First-principles data

According to a collision-limit estimate on ωB97M(2)//PBE0-D3(BJ), the gas-phase reaction SiF3(NHiPr) → SiF3 + NHiPr (remark: not checked against measurements) has a log10 of an upper bound on the high-pressure rate constant in s⁻¹ at 200 °C of -33.1, a log10 of an upper bound on the high-pressure rate constant in s⁻¹ at 300 °C of -23.9 and a log10 of an upper bound on the high-pressure rate constant in s⁻¹ at 400 °C of -17.4.
At the binary-encounter-Bethe (BEB) theory on Hartree-Fock orbitals with an ωB97M-V threshold level, gaseous Rh(OMe) (name: methoxorhodium) (remark: not checked against measurements; Hartree-Fock's electronic state may differ from DFT's) shows an electron collisional ionisation rate coefficient in a Maxwellian plasma with kT_e = 2 eV of 4.2e-16 m³/s, an electron collisional ionisation rate coefficient in a Maxwellian plasma with kT_e = 3 eV of 2.9e-15 m³/s, an electron collisional ionisation rate coefficient in a Maxwellian plasma with kT_e = 5 eV of 1.6e-14 m³/s and an electron collisional ionisation rate coefficient in a Maxwellian plasma with kT_e = 10 eV of 7.8e-14 m³/s.
At the r2SCAN+rVV10 level, SiH3(NMe2) adsorbed on bare Cu(111) (coverage 1.14 per nm², intact) (remark: this method missed its lab check) shows an adsorbate binding energy Eb (more negative = stronger binding) of -1.26 eV.
According to LAK, O_i in an Ru(0001)/a-Al₂O₃/Ru(0001) stack (1.4 Å from the outermost electrode layer at interface 2, areal density 10.5×10¹³ cm⁻²) (remark: one site in one model) has a Bader electron transfer from the defect to the electrode of -1.07 and a Bader effective charge of the O atom (negative = electrons gained) of -1.37 e.